Computed values

the aqueous cleavage of the Y-O bond of Y(OH)F(H2O)-OY(OH)2(H2O) (a cluster model of Y2O3) by acid hydrolysis with H3O⁺ (3 further explicit waters, etchant at 1 mol/L, hydrolysis) was studied in r2SCAN-D4/SMD//B3LYP-D4 (remark: this method missed its lab check; the change with temperature is unreliable; the metal has fewer neighbors than in many solids, so may react far more easily than its film; the metal may hold too few waters; ωB97M-V's barriers on metals are below measured ones; forms with a further bridge, which can be much lower, were left out), where its log10 k (Eyring, per bond, k in s⁻¹, 80 °C, 1 M etchant) equals 6.9 and its log10 k (Eyring, per bond, k in s⁻¹, 160 °C, 1 M etchant) equals 7.8.
orthorhombic V3GeN (Cmcm) (r2SCAN-optimized geometry with lattice parameters a < c < b) was studied in PBEsol + Boltzmann transport with a constant mean free path (remark: the same calculation in r2SCAN missed its lab check; a lower, magnetic state may exist), where its Hall carrier density at 295 K from the absolute value of the average Hall coefficient equals 7.63 ×10²² cm⁻³ and its Hall-effect mobility at 295 K per nm of carrier mean free path equals 0.708 cm²/Vs.
Within PBE0-D3(BJ)/SMD//B3LYP-D4, Ge–Ge oxidation in Ge(GeH3)2(OH)–GeH3 (Ge cluster model) by HO2⁻(aq) (one-step oxidation pathway at c_etchant = 1 M, model with 3 additional explicit H₂O) (remark: this method missed its lab check; the change with temperature is unreliable; ωB97M-V's barriers for Ge and SiGe are far above those from measured etch rates) is found to have a log10 k (Eyring, per bond, k in s⁻¹, 80 °C, 1 M etchant) of 1.2.
Within HSE06 ΔSCF on r2SCAN geometries, the Bi-C pair (BiSi–CSi) in diamond cubic Si (charge +1, atom: Si with 1 C at 1.99 Å and 3 Si at 2.38 to 2.41 Å, 2.0 Å from the defect) (remark: such values missed their lab check; one k-point can split like atoms by about 0.3 eV; the frozen core may make Si's shifts 10 to 20% too large) is found to have a Si 2p core-electron binding energy shift (ΔCEBE) relative to the pristine lattice of 0.91 eV.
Within ωB97M-V//ωB97X-D3(BJ), gaseous Mo(C4H6)(CO) (name: (butadiene)(carbonyl)molybdenum) (remark: a ground state's spin is unsure) is found to have a proportion of Mo 5s character in the extra electron's orbital in the optimised anion structure of 51 %, a proportion of Mo 4d character in the extra electron's orbital in the optimised anion structure of 22 %, a proportion of C 2p character in the extra electron's orbital in the optimised anion structure of 11 %, an excess-electron orbital weight outside the occupied free-atom shells (relaxed anion) of 13 % and a root-mean-square radius of the excess electron's orbital at the optimized anion geometry of 2.4 Å.
1,3-dimethylimidazol-2-ylidene adsorbed on bare Cu2O(111) (associative (non-dissociative) adsorption at 0.81 nm⁻²) was studied in r2SCAN+rVV10 (remark: at best metastable, as a reacted form is lower in r2SCAN+rVV10), where its shortest C-Cu bond length between adsorbate and surface equals 1.89 Å and its largest C-N bond length change, adsorbed minus free molecule equals -0.010 Å.
Within ωB97X-D3(BJ), gaseous V(NEtMe)4⁻ (triplet, anion of: tetrakis(ethylmethylamido)vanadium) is found to have a net Hirshfeld charge on the V atom of 0.40 e, a Hirshfeld charge on each ethylmethylamido ligand of -0.35 e, a spin population (Hirshfeld) of the vanadium atom of 1.78 and a Hirshfeld spin population on each ethylmethylamido ligand of 0.06.
An oxygen divacancy (VO–VO) in monoclinic HfO2 (P2_1/c) (charge -3, spin 1/2, on the O site with 4 Hf at a mean 2.20 Å and the O site with 4 Hf at a mean 2.20 Å, about Ci symmetry, nucleus: O with 3 Hf at 2.03 to 2.12 Å, 5.14 Å from the atom with the most spin, mean of 2 alike) was studied in PBEsol on HSE06 geometries, where its ¹⁷O isotropic hyperfine coupling constant equals -1.38 MHz, its A_dip(¹⁷O) (A∥ = A_iso + 2A_dip) equals -0.51 MHz, its ¹⁷O quadrupole coupling constant equals -0.90 MHz and its net unpaired spin inside the atomic Voronoi polyhedron equals 0.005 electrons.
Within HSE06-D3(BJ)//r2SCAN+rVV10, the etch step (*Ge)2(*GeCl)GeCl + Br2(g) → (*Ge)2GeBrCl + *GeBrCl (Br2 breaking the Ge-Ge dimer bond) on Cl-Ge(100) surface (2×1, 1 Cl on each dimer atom) (computational cell spanning 1.28 nm² in the surface plane) (remark: r2SCAN+rVV10 missed its lab check on barriers; a lower path may exist) is found to have an Ea (from the adsorbed state) of 0.47 eV, a transition-state energy relative to the separated reactants of 0.21 eV, a reverse activation energy of 1.18 eV and an effective barrier (largest energy rise from an earlier to a later state along the pathway) of 0.47 eV.
A Na atom occupying a Sn lattice site (NaSn) in rutile SnO2 (defect charge -3, concentration 1e20 cm⁻³, carrier-phonon scattering not included) was studied in PBEsol (partly with r2SCAN force constants) + T-matrix and Boltzmann transport (remark: the same calculation in r2SCAN missed its lab check on dopants that give free carriers; the defect's scattering is probably a little low; the change in the bonds probably reaches beyond the atoms calculated), where its mean defect-induced phonon scattering rate at 1.5 THz equals 2.1 ns⁻¹, its mean defect-induced phonon scattering rate at 2 THz equals 7.1 ns⁻¹, its mean defect-induced phonon scattering rate at 3 THz equals 78 ns⁻¹, its mean defect-induced phonon scattering rate at 4 THz equals 130 ns⁻¹, its mean defect-induced phonon scattering rate at 6 THz equals 150 ns⁻¹ and its mean defect-induced phonon scattering rate at 8 THz equals 110 ns⁻¹.
the gas-phase reaction MoO2Br2 + SiF(OH)(OSiH3)2 → MoO(OSiF(OSiH3)2)(OH)Br2 (second reactant: a molecular model of a silanol beside a fluoride; surface modeled: silica) was studied in transition-state theory with Eckart tunneling on ωB97M-V//ωB97X-D3(BJ) (remark: not checked against measurements), where its log10 of the per-collision reaction probability at 100 °C in the high-pressure limit equals -16.9, its log10 of the per-collision reaction probability at 200 °C in the high-pressure limit equals -15.2, its log10 of the per-collision reaction probability at 300 °C in the high-pressure limit equals -14.0 and its log10 of the per-collision reaction probability at 400 °C in the high-pressure limit equals -13.1.
Within HISS, an O vacancy with added N near the interface of amorphous Al2O3 on amorphous InGaZn4O7 (1.0 Å into the amorphous InGaZn4O7 from interface 1) (remark: one site in one model; not checked against measurements) is found to have a binding energy of N relative to a free N atom (positive if bound), charge state 0 before and after binding of 4.57 eV and a binding energy with respect to atomic N (positive = exothermic binding) at EF = EC of amorphous InGaZn4O7 of 6.19 eV.
An O atom (bonded to 2 Ga and 1 Zn; to 2 Ga and 2 Zn without the defect; 2.68 Å from the defect) at an O vacancy (charge +2; the missing O was bonded to 1 In, 1 Ga and 1 Zn; nearest metals Ga at 2.3 Å, Zn at 2.4 Å, In at 2.5 Å, Ga at 2.7 Å and Zn at 3.2 Å) in amorphous InGaZnO_x (In/Ga/Zn molar ratio 1/3/6) was studied in DFT (r2SCAN) (remark: not checked against measurements; a learned potential made the glass; without the cell's charged background, about 0.2 eV higher per unit of positive charge; with the core hole its sign may differ), where its initial-state contribution to the O 1s binding energy shift from the average over O atoms in the defect-free film equals 0.15 eV and its defect-induced initial-state shift in the O 1s binding energy of the same atom equals -0.30 eV.
Cu lattice diffusion in face-centred cubic Au was studied in DFT-PBEsol (remark: the same calculation in r2SCAN missed its lab check), where its Q (formation + migration) equals 1.25 eV.
Within r2SCAN with semicore states, an O atom (bonded to 1 In, 1 Ga and 1 Zn at 1.85 to 2.16 Å) in low-density amorphous InGaZnO4 (5.24 g/cm³) (sample 7, generated by quenching, no defect introduced) (remark: such values missed their lab check; a learned potential made the glass) is found to have a nuclear quadrupole coupling constant C_Q of ¹⁷O of 5.13 MHz.
Ru(EtCp)2 adsorbed on Ru(0001) precovered with 5.0 H per nm² (1.59 nm² of surface per periodic cell) was studied in r2SCAN+rVV10//rev-vdW-DF2 (remark: the same calculation in rev-vdW-DF2 missed its lab check on clean surfaces; the search may have missed a lower arrangement of the layer), where its E_ads (negative if bound) equals -1.80 eV and its change in adsorbate binding energy from the clean surface (positive = weakened, negative = strengthened) equals 0.04 eV.
Within scalar-relativistic ωB97M-V, an isolated neutral B–Mg atom pair (lowest-energy state found, classical scattering from the repulsive branch, as a function of c.m. collision energy) (remark: not checked against measurements) is found to have a diffusion cross-section Q⁽¹⁾ at E = 100 eV of 1.60 Å², a diffusion cross-section Q⁽¹⁾ at E = 300 eV of 0.770 Å², a diffusion cross-section Q⁽¹⁾ at E = 1000 eV of 0.297 Å² and a diffusion cross-section Q⁽¹⁾ at E = 3000 eV of 0.0964 Å².
a single F adatom on bare NiSi(010), in the setting Pnma, whose b is the shortest axis was studied in transition-state theory on RPBE with r2SCAN+rVV10's prefactor (remark: the same calculation in r2SCAN+rVV10 missed its lab check on barriers; probably depends on the cell's size; the thin slab distorts; the surface is metastable, as it has a lower form), where its per-path rate constant for hopping in the direction with the second-lowest barrier at 25 °C equals 9.1e-22 s⁻¹, its per-path rate constant for hopping in the direction with the second-lowest barrier at 100 °C equals 5.8e-15 s⁻¹, its per-path rate constant for hopping in the direction with the second-lowest barrier at 250 °C equals 3.4e-07 s⁻¹ and its per-path rate constant for hopping in the direction with the second-lowest barrier at 400 °C equals 0.0070 s⁻¹.
Within a collision-limit estimate on r2SCAN-D4//PBE0-D3(BJ), the gas-phase reaction Ir(hfac)(chd) → Ir(hfac) + chd (chd: 1,3-cyclohexadiene, hfac: hexafluoroacetylacetonato) (remark: not checked against measurements) is found to have a log10(k∞,max/s⁻¹) at 200 °C of -25.9, a log10(k∞,max/s⁻¹) at 300 °C of -17.8 and a log10(k∞,max/s⁻¹) at 400 °C of -12.1.
The reaction Al* + F* + Hhfac(g) → Al(hfac)* + HF(g) at a top Al atom (originally bonded to 5 F) on α-AlF3(01-12) (CN = 5 site) (simulation cell with a 1.92 nm² cross-section parallel to the surface) was studied in RPBE//r2SCAN+rVV10 (remark: not checked against measurements), where its energy of reaction for ligand uptake equals 0.42 eV.
Within RPBE//r2SCAN+rVV10, the reaction Ir(HCOO)3* → Ir(HCOO)3(g) at the added Ir atom (originally bonded to 3 Ir) on adatom-bearing Ir(111) (simulation cell with a 1.59 nm² cross-section parallel to the surface) (remark: not checked against measurements; a state may be metastable) is found to have a desorption energy of the etching product of 2.22 eV.
The reaction Si-H + HBr → Si-Br + H2 of one molecule with one Si-H bond in Si36N22C28H54 model of a-SiCN:H at 39 at% H (at one Si–H bond of length 1.49 Å chosen for an energetically low product, with nearest neighbours 1 H and 3 N for the attacked atom and 1 Si for the leaving atom) was studied in PBE0-D3(BJ) on r2SCAN+rVV10 geometries (remark: barely checked against measurements; the glass is a bond-switching model; other bonds change too; probably about 0.2 eV too low, to judge by coupled cluster on molecules), where its TS energy (relative to the isolated molecule and bare glass) equals 0.91 eV and its activation energy relative to the molecule's lowest-energy state next to the bond equals 0.75 eV.
An O atom (bonded to 1 In and 2 Ga; 3.40 Å from the defect) at interstitial H (charge +1; as a hydroxyl; nearest metals Ga at 2.5 Å, Zn at 2.5 Å, In at 3.0 Å, Ga at 3.4 Å and In at 3.4 Å) in amorphous InGaZnO_x (In/Ga/Zn molar ratio 1/4/1) was studied in DFT (r2SCAN) (remark: such values missed their lab check; a learned potential made the glass), where its nuclear quadrupole coupling constant C_Q of ¹⁷O equals 4.41 MHz and its quadrupolar asymmetry equals 0.47.
Within DFT (r2SCAN), an O-vacancy defect with NH added, near the a-SiO2/a-InGaZnO4 heterointerface (depth in a-InGaZnO4 = 1.3 Å, relative to interface 1) (remark: one site in one model; the glass itself may hold the carrier; the passivant doesn't stay bonded at the defect; includes a wider rearrangement of the stack; the same calculation in HSE06 missed its lab check) is found to have a trap energy ET − EV for the +3/0 transition, with respect to the a-InGaZnO4 valence band of 0.26 eV.